DFT results

According to PBEsol, the band of the O-H stretch of OH bonded to Si (one mode per cell) at the reacting site after the step O-HfCl3* + iPrOH → O-HfCl2(OiPr)* + HCl (earlier: HfCl4 binds at O-H and loses Cl as HCl) on OH-terminated α-cristobalite SiO2(101) with 4.9 single Si-OH groups per nm² (supercell cross-section 1.6 nm²) (remark: not checked against measurements; another conformer than in r2SCAN+rVV10; the product may have lower forms; rough, from few k-points) has an infrared intensity (per cell, summed over both in-plane directions) of 410 km/mol.

At the PBEsol level, the band of the bend of NH bonded to two Si (mixed with the antisymmetric Si-N stretch of NH bonded to two Si; the lower in wavenumber of 2 such; one mode per cell) at the reacting site after the step Ru(chd)(CO)3 → Ru(chd)(CO)2* + CO (chd = 1,3-cyclohexadiene) on (0001) face of beta-Si3N4 carrying 6.0 NH2 sites and 6.0 NH sites per nm² (supercell cross-section 1.5 nm²) (remark: such values missed their lab check in r2SCAN+rVV10; the product may have lower forms) shows a harmonic wavenumber of 1119 cm-1.

At the HSE06 on r2SCAN geometries level, an O atom (bonded to 1 In and 2 Ga; 3.99 Å from the defect) at an O vacancy holding one H (charge -1; as H on metal; the missing O was bonded to 1 In and 2 Ga; nearest metals Ga at 1.8 Å, In at 2.1 Å, Ga at 2.1 Å, Ga at 3.4 Å and Ga at 3.6 Å) in amorphous oxide of In and Ga in the atomic ratio 1:5 (remark: such values missed their lab check; a learned potential made the glass; metals trap two of the electrons, and in HSE06 such forms are almost never as stable as charge +1) shows a quadrupole coupling C_Q of ¹⁷O of 5.57 MHz.

According to HSE06 on r2SCAN geometries, an O atom (bonded to 2 Ga at 1.83 to 1.86 Å) in amorphous oxide of Ga and Zn in the atomic ratio 2:1 (pristine structure from quench run 6) (remark: such values missed their lab check; a learned potential made the glass) has a quadrupole coupling C_Q of ¹⁷O of -3.95 MHz.

According to rev-vdW-DF2, CH3CH2I* → CH2CH2I* + H* on Mo(110) already carrying 2.9 × 10¹⁴ (CH3)3CN/cm² (cell cross-section 1.75 nm^2) (remark: this method missed its lab check on clean surfaces' barriers; the barrier may be too high, as the path starts above the reactants' lowest state; the path may rise further; any barrier to entering the layer is left out; only an estimate, as no saddle converged; further bonds break past the saddle) has an energy of the transition state relative to the gas-phase reactant of -0.22 eV.

At the r2SCAN+rVV10 level, the reaction Hf-N + H2 → Hf-H + H-N of one molecule with one Hf-N bond in Hf2Si2O5N2 in the amorphous state (one 2.05 Å Hf-N bond singled out for a low TS, attacked Hf center bearing 4 O and 1 N, outgoing N attached to 1 Si and 2 Hf with its other bonds 99° and 122° from the one that breaks) (remark: this method missed its lab check on reaction energies; a learned potential made the glass; other bonds change too; the search is unsure in glasses with a metal; the attacked bond doesn't fully break) shows a free energy of reaction (each gas at 1 bar, 25 °C) of 0.62 eV, a free energy of reaction (each gas at 1 bar, 400 °C) of 1.14 eV and a free energy of reaction (each gas at 1 bar, 900 °C) of 1.84 eV.

At the ωB97M-V/SMD//B3LYP-D4 with no outer waters level, the [CeBr(H2O)8]³⁺ complex in water (tricapped trigonal prismatic, singlet) shows a Wiberg bond order from Ce to Br of 1.03, a lowest Wiberg bond order from Ce to water of 0.39 and a highest Wiberg bond order from Ce to water of 0.46.

At the rev-vdW-DF2 level, HCHO on Cp-precovered Ru(0001) (1.9 Cp/nm²) (cell cross-section 1.59 nm^2) shows a shortest bond from adsorbate C to surface Ru of 2.27 Å, a shortest bond from adsorbate O to surface Ru of 2.06 Å, a longest C-H bond length within the adsorbate of 1.16 Å and a C-O bond length within the adsorbate of 1.33 Å.

According to RPBE//rev-vdW-DF2, the elementary step (CH3)2NNH2* → N(CH3)2* + NH2* over Ir(111) in the presence of 2.9 preadsorbed PF3 species per nm² (cell cross-section 1.03 nm^2) (remark: any barrier to entering the layer is left out) has an energy of the transition state relative to the gas-phase reactant of -0.14 eV.

According to r²SCAN, 4H-SiC (P63mc) with Tl on 2.78% of the Si sites (1.3×10²¹ cm⁻³) (periodic array of neutral dopants, site beside 4 C (hexagonal), at the undoped r2SCAN lattice, site symmetry 3m, no spin-orbit coupling) (remark: not checked against measurements; another form is close in energy, and other methods may prefer it) has a shift on doping of the lowest level into which the conduction band edge splits (minority spin) of 0.057 eV, a spectral weight of the lowest level into which the conduction band edge splits (minority spin) of 72 %, a shift on doping of the second-lowest level into which the conduction band edge splits (minority spin) of 0.313 eV and a spectral weight of the second-lowest level into which the conduction band edge splits (minority spin) of 23 %.

At the HSE06 level, the Zn-Cd pair (Zn(Ga)–Cd(Ga)) in wurtzite GaN (charge -1, spin 1/2, about C1 symmetry, nucleus: Ga with 4 N at 1.92 to 1.95 Å, 3.54 Å from the atom with the most spin) shows a quadrupole coupling eQVzz/h of ⁶⁹Ga of -7.16 MHz, a field-gradient asymmetry η of 0.06, a net spin on the atom (in its Voronoi cell) of -0.002 electrons, a net s spin on the atom (in its PAW sphere) of -0.001 electrons, a net p spin on the atom (in its PAW sphere) of -0.002 electrons and a net d spin on the atom (in its PAW sphere) of 0.001 electrons.

According to r²SCAN, tetragonal HfO2:La,P (P42/nmc, 6.25% La and 6.25% P relative to all cations) (no applied stress, one SQS realization with cell contents Hf28La2P2O64) (remark: not checked against measurements; the tetragonal cell is distorted, and is tetragonal only on average; the cell is held, and may deform if free) has a mean optical permittivity of 4.57.

According to detailed balance with unit sticking on RPBE//rev-vdW-DF2, SiI4/Ti5Si3(0001) with mixed Si/Ti termination (remark: the same calculation in rev-vdW-DF2 missed its lab check on binding energies; the program warned about an electronic state; some starts fell apart, so it may be short-lived) has a log10 of the desorption rate constant in s⁻¹ (200 °C) of 8.3, a log10 of the desorption rate constant in s⁻¹ (300 °C) of 9.6 and a log10 of the desorption rate constant in s⁻¹ (400 °C) of 10.6.

According to PBEsol on r2SCAN geometries, the recoil ejection of H from the surface of Si(111), with one H on each top Si atom, then modified (added H: 3.5 per nm²) (kick along the outward normal to the H atom, which has 1 H-Si bond to the surface and is outermost, 1.15 nm² cell at 0 K) (remark: the same calculation in r2SCAN missed its lab check on differences between elements' cohesive energies) has a frozen-atom removal energy (to take neutral H far away with every atom frozen) of 3.65 eV.

At the transition-state theory on RPBE level, an Os monomer on Cu(110) (remark: the same calculation in r2SCAN+rVV10 missed its lab check on barriers; the adatom is metastable, as it's lower once it enters or rearranges the surface; the prefactor is assumed, and may be tenfold off) shows a rate per path of exchange with a surface atom (25 °C) of 1.6e+09 s⁻¹, a rate per path of exchange with a surface atom (100 °C) of 1.1e+10 s⁻¹, a rate per path of exchange with a surface atom (250 °C) of 9.9e+10 s⁻¹ and a rate per path of exchange with a surface atom (400 °C) of 3.6e+11 s⁻¹.

At the r2SCAN+rVV10 level, a single nickel adatom at a close-packed step of Rh(100) (remark: this method missed its lab check on barriers; the program warned about an electronic state; the slab's magnetism may be an artefact) shows a hopping barrier on the upper terrace of 0.865 eV, a hopping barrier along the step's foot of 0.675 eV, a barrier for descending the step by a hop, from its upper edge of 1.179 eV, a Ehrlich-Schwoebel barrier by a hop (descent saddle less terrace saddle) of 0.405 eV, a barrier for descending the step by exchange, from its upper edge of 1.105 eV and a Ehrlich-Schwoebel barrier by exchange (descent saddle less terrace saddle) of 0.332 eV.